orthorhombic Ga2Al2P2AsSb (Pmm2, No. 25) by HISS => polycrystalline longitudinal elastic wave velocity v_l 5.977 km s⁻¹, speed of sound (shear waves, polycrystal) 3.481 km s⁻¹, Θ_D (elastic) 406.1 K
trigonal NiLiCsF6 (P312, No. 149) by DFT (PBEsol) => atomic volume 16 Å³ per atom
triclinic Cu2TlCsBr3Cl (P1, No. 1) by DFT (PBEsol) => polycrystalline longitudinal elastic wave velocity v_l 1.722 km s⁻¹, speed of sound (shear waves, polycrystal) 0.857 km s⁻¹, Θ_D (elastic) 89.54 K
tetragonal ZnAgAu2 (P4/mmm, No. 123), under an applied pressure of 6 GPa by r2SCAN+SOC => density of states within about 0.2 eV of the Fermi energy 0.261 states/eV per atom, average band velocity magnitude at E_F 10.57 10⁵ m/s